Computed values

formula	symmetry	case	theory	remark	result
Ge-doped GaP (F-43m, 3.9×10²⁰ cm⁻³, 1.56% of Ga sites substituted)	-	periodic array of neutral dopants, at the undoped r2SCAN lattice, no spin-orbit coupling	LAK on r²SCAN geometries	not checked against measurements	calculated band gap of the undoped host 2.251 eV
reaction Ru(dmpd)2* → Ru(dmpd)* + dmpd* on Ru(0001) precovered with 5.0 O per nm²	-	1.59 nm² cell, dmpd: 2,4-dimethylpentadienyl	harmonic transition-state theory on optB88-vdW//rev-vdW-DF2	the same calculation in rev-vdW-DF2 missed its lab check on clean surfaces' barriers; DFT didn't follow the whole path; may be too fast, as any rise to the separated fragments isn't counted	log10 of the forward rate constant in s⁻¹ (200 °C) 6.8; log10 of the forward rate constant in s⁻¹ (300 °C) 7.8; log10 of the forward rate constant in s⁻¹ (400 °C) 8.5
the reaction TiF4* + SiCl3* → TiF3* + SiCl3F* on Si/Ti-terminated Ti5Si3(0001)	-	-	harmonic transition-state theory on RPBE//rev-vdW-DF2	the program warned about an electronic state; the barrier may be too low, as DFT didn't follow the whole path; a much lower path may exist	log10 of the forward rate constant in s⁻¹ (200 °C, per site at unit coverages) -1.0; log10 of the forward rate constant in s⁻¹ (300 °C, per site at unit coverages) 1.5; log10 of the forward rate constant in s⁻¹ (400 °C, per site at unit coverages) 3.2; log10 of the backward rate constant in s⁻¹ (300 °C, per site at unit coverages) 4.4
Si-Si bond cleavage in Si(SiH₃)(OH)₂-SiH₃ (a cluster model of silicon) by HF in aqueous solution	-	4 further explicit waters, etchant at 1 mol/L, associative path	ωB97M-V/C-PCM//B3LYP-D4	this method missed its lab check	Gibbs energy barrier at 25 °C (largest rise from the reactants or any minimum reached first) 78.9 kJ/mol; log10 of the Eyring rate per bond in s⁻¹ (25 °C, 1 mol/L of etchant) -1.0
GaAlSb2	P-4m2	Li on Ga's site, an ordered alloy	hybrid DFT (HSE06)	spin-orbit coupling matters here, and is left out; may be too deep	transition level above valence band (-1/-2) 0.41 eV; transition level below conduction band (-1/-2) 0.68 eV
amorphous indium gallium zinc oxide with an atomic ratio of In:Ga:Zn = 2:1:2	-	Ga atom (bonded to 4 O; to 5 O without the defect; 3.29 Å from the defect) at interstitial H (charge -1; as a hydroxyl; nearest metals Zn at 2.3 Å, Zn at 2.4 Å, In at 2.4 Å, Zn at 2.5 Å and Ga at 3.3 Å)	LAK on r²SCAN geometries	such values missed their lab check; a learned potential made the glass; it may ionize in a larger cell; metals trap two of the electrons, and in HSE06 such forms are almost never as stable as charge +1	quadrupole coupling C_Q of ⁷¹Ga 12.1 MHz
gaseous Co(CO)2(NO)(OH2)	-	name: aquadicarbonyl(nitrosyl)cobalt	binary-encounter-Bethe (BEB) theory on Hartree-Fock orbitals with an ωB97M-V threshold	not checked against measurements; its ionization threshold is unsure; Hartree-Fock's electronic state differs from DFT's, so it's rougher; spin-contaminated	electron-impact ionization rate coefficient (Maxwellian electrons, kT = 2 eV) 4.3e-16 m³/s; electron-impact ionization rate coefficient (Maxwellian electrons, kT = 3 eV) 2.5e-15 m³/s; electron-impact ionization rate coefficient (Maxwellian electrons, kT = 5 eV) 1.3e-14 m³/s
an extra Ag atom in amorphous silicon oxycarbide with 9% C and no H	-	charge 0, mean over cells' lowest sites	r²SCAN+rVV10 on r²SCAN geometries	not checked against measurements; the glass is a bond-switching model	solution energy (against bulk Ag) 2.52 eV; solution energy (against a free Ag atom) -0.65 eV
4H-SiC	-	nearest-neighbor C_{Si}–S_{C} pair, 4H polytype, charge +1, Cs symmetry, local vibrational mode: the only one, mostly of atoms other than the defect's C, in a phonon gap	DFT (r2SCAN)	its lab check passed, but had no case like this	harmonic wavenumber 697 cm-1
amorphous In-Ga-Zn oxide (In:Ga:Zn = 1:3:2)	-	Ga atom (neighbours O at 1.81, 1.85, 1.87 and 1.88 Å; nearest metal Ga at 2.79 Å; 3.96 Å from the defect) at an O vacancy (charge +2; the missing O was bonded to 1 In and 2 Ga; nearest metals In at 2.2 Å, Ga at 2.4 Å, Ga at 2.8 Å, Ga at 2.9 Å and Zn at 3.0 Å)	LAK ΔSCF on r²SCAN geometries	not checked against measurements; a learned potential made the glass; without the cell's charged background, about 0.2 eV higher per unit of positive charge	core-level Ga 2p binding-energy shift (relative to its element's mean in the defect-free film) 0.72 eV
crystalline germanium (Fd-3m) with 6.8×10²⁰ cm⁻³ of zinc impurities occupying 1.56% of the lattice sites	-	periodic array of neutral dopants, at the undoped r2SCAN lattice, no spin-orbit coupling, conduction band edge taken at L	DFT (r2SCAN)	the same calculation in HSE06 missed its lab check	rise of the absorption edge (undoped host with as many holes in jellium) 0.915 eV; optical effective mass (undoped host with as many holes in jellium) 0.319 m_e; unscreened plasma energy (undoped host with as many holes in jellium) 2.43 eV
vitreous Zr₂Al₂O₇	-	reaction Zr-O + NH3 → Zr-NH2 + H-O of one molecule with one Zr-O bond, at one 2.17 Å bond picked as typical, with the attacked Zr bonded to 7 O, and the leaving O to 1 Al and 2 Zr at angles of 97° and 107° to the bond	rev-vdW-DF2 on r²SCAN+rVV10 geometries	barely checked against measurements; a learned potential made the glass; other bonds change too; probably about 0.2 eV too low, to judge by coupled cluster on molecules; the search is unsure in glasses with a metal; the attacked bond doesn't fully break	transition-state energy (relative to the free gas and the empty glass) 3.68 eV
Sr/W co-doped tetragonal ZrO₂ (P42/nmc) with 6.25% Sr and 6.25% W on the cation sites	-	stress-free, one quasi-random Zr28Sr2W2O64 cell	r²SCAN+rVV10	-	mean Bader charge of Sr 1.60 e; mean Bader charge of Zr 2.69 e; mean Bader charge of W 3.11 e; mean Bader charge of O -1.33 e
reaction Ir(cod)(Cp)* → Ir(cyclo[CCH2CH2CHCHCH2CH2CH])(Cp)* + H* on Ir(111) precovered with 5.6 NH per nm²	-	1.61 nm² cell, cod: 1,5-cyclooctadiene	optB88-vdW//rev-vdW-DF2	the same calculation in rev-vdW-DF2 missed its lab check on clean surfaces' barriers; the layer has a lower arrangement that the search missed; the layer rearranges into a higher form than its reference, and a lower one may exist; the search may have missed a lower arrangement of the layer	activation barrier from the adsorbed reactant 1.42 eV; energy of the transition state relative to the gas-phase reactant 0.19 eV
low-density non-crystalline InGaZnO₄ (mass density 5.24 g/cm³)	-	O atom (neighbours Ga at 1.84 Å (which has 4 O), Zn at 1.87 Å (3 O), Zn at 1.90 Å (3 O); 3.25 Å from the defect) at an O vacancy with one H 2.5 Å away (charge -1; as H on metal; the missing O was bonded to 1 In and 2 Zn; the metals nearest to the vacant site are Zn at 1.2 Å, In at 1.9 Å, Zn at 2.8 Å, Ga at 3.1 Å and Ga at 3.4 Å)	HSE06 on r²SCAN geometries	such values missed their lab check; a learned potential made the glass; metals trap two of the electrons, and in HSE06 such forms are almost never as stable as charge +1	quadrupole coupling C_Q of ¹⁷O 5.53 MHz; field-gradient asymmetry η 0.22
rutile SnO₂	-	Tc_{Sn}, charge +1, spin 1, about C2h symmetry, nucleus: Sn with 6 O at 2.05 to 2.14 Å, 3.73 Å from the atom with the most spin, mean of 4 alike	r²SCAN on HSE06 geometries	-	net spin on the atom (in its Voronoi cell) 0.004 electrons